intermediate complex in the ligand exchange NbF$_5$ + AlH(CH$_3$)$_2$ → NbHF$_4$ + Al(CH$_3$)$_2$F in the gas phase, singlet, with both the reactant and the product bonds | ωB97X-D3(BJ) | Al–F distance (bond formed in the reaction) 1.81 Å | Al–F Mayer BO (bond made in the reaction) 0.58